Computed values

Ba4AuI2Br (P2/m) / r²SCAN+rVV10 / Fermi-level DOS projected onto Ba 5d orbitals (per eV per Ba atom): 0.84 / Fermi-level DOS projected onto Au 5d orbitals (per eV per Au atom): 0.071 / Fermi-level DOS projected onto I 5p orbitals (per eV per I atom): 0.041 / Fermi-level DOS projected onto Br 4p orbitals (per eV per Br atom): 0.030
AlAu4Ca2Ga3 (P-4m2, tetragonal) / r2SCAN meta-GGA / Fermi-level DOS projected onto Ca 3d orbitals (per eV per Ca atom): 0.39 / Fermi-level DOS projected onto Au 5d orbitals (per eV per Au atom): 0.095 / Fermi-level DOS projected onto Ga 4s orbitals (per eV per Ga atom): 0.045 / Fermi-level DOS projected onto Ga 4p orbitals (per eV per Ga atom): 0.51 / Fermi-level DOS projected onto Al 3p orbitals (per eV per Al atom): 0.43
AsAuMnO (P4/nmm, tetragonal) / r2SCAN meta-GGA / Fermi-level DOS projected onto Mn 3d orbitals (per eV per Mn atom): 0.24 / Fermi-level DOS projected onto Au 5d orbitals (per eV per Au atom): 0.27 / Fermi-level DOS projected onto As 4s orbitals (per eV per As atom): 0.019 / Fermi-level DOS projected onto As 4p orbitals (per eV per As atom): 0.85 / Fermi-level DOS projected onto O 2p orbitals (per eV per O atom): 0.13
CHfSc (Pmmn, orthorhombic) / r2SCAN meta-GGA / Fermi-level DOS projected onto Sc 3d orbitals (per eV per Sc atom): 0.89 / Fermi-level DOS projected onto Hf 5d orbitals (per eV per Hf atom): 0.74 / Fermi-level DOS projected onto C 2p orbitals (per eV per C atom): 0.096
CHfSeZr (P-6m2, hexagonal) / r2SCAN meta-GGA / Fermi-level DOS projected onto Hf 5d orbitals (per eV per Hf atom): 0.25 / Fermi-level DOS projected onto Zr 4d orbitals (per eV per Zr atom): 0.30 / Fermi-level DOS projected onto C 2p orbitals (per eV per C atom): 0.027 / Fermi-level DOS projected onto Se 4p orbitals (per eV per Se atom): 0.021
AlCu3Ni2 (Cmmm, orthorhombic) / r2SCAN meta-GGA / Fermi-level DOS projected onto Ni 3d orbitals (per eV per Ni atom): 0.46 / Fermi-level DOS projected onto Cu 3d orbitals (per eV per Cu atom): 0.095 / Fermi-level DOS projected onto Al 3p orbitals (per eV per Al atom): 0.30
InSe (Pmmn, orthorhombic) / r²SCAN+rVV10 / Fermi-level DOS projected onto In 5s orbitals (per eV per In atom): 0.11 / Fermi-level DOS projected onto In 5p orbitals (per eV per In atom): 0.065 / Fermi-level DOS projected onto Se 4p orbitals (per eV per Se atom): 0.086
Ga2MnSc8 (Immm, orthorhombic) / r2SCAN meta-GGA / Fermi-level DOS projected onto Sc 3d orbitals (per eV per Sc atom): 0.61 / Fermi-level DOS projected onto Mn 3d orbitals (per eV per Mn atom): 0.20 / Fermi-level DOS projected onto Ga 4s orbitals (per eV per Ga atom): 0.011 / Fermi-level DOS projected onto Ga 4p orbitals (per eV per Ga atom): 0.15